| crystal | space group | theory | remark | compression modulus [GPa] |
|---|---|---|---|---|
| Ta5Mo4Pt | P4/mmm, tetragonal | PBEsol | - | 248 |
| Pd8AuZn2 | C2/m, monoclinic | PBEsol | - | 186 |
| In6AlAs6Sb | R3m | PBEsol | - | 55 |
| Sc2MnRh3 | P-3m1, trigonal | r²SCAN | - | 157 |
| SbAlO3 | R3m, rhombohedral | PBEsol | - | 117 |
| Hg2Zn3Se4Te | R3m, rhombohedral | PBEsol | - | 55 |
| Ba8La | I4/mmm, tetragonal | PBEsol | - | 9 |
| ordered Cd0.8Zn0.2Se | R3m, rhombohedral | PET-OMat-S (machine-learned potential) | - | 46 |
| Ca2MnO3 | Immm | r²SCAN | - | 129 |
| CaCoNiGe2 | I-4m2, tetragonal | PET-OMat-S (machine-learned potential) | - | 86 |
| Pb3S2Se | P21/m | PBEsol | - | 58 |
| Y2PdGa | P4/mmm, tetragonal | PBEsol | - | 84 |
| LaPt3Au | Imm2, orthorhombic | PBEsol | - | 154 |
| CrCoPt2 | P4/mmm, tetragonal | HSE06 | doubtful | 150 |
| SrCaCr2O8 | I-4m2 | PET-MAD-S 1.6 (machine-learned potential) | - | 71 |
| SrY3Au4Al4 | Pm | MACE-MPA-0 (machine-learned potential) | - | 70 |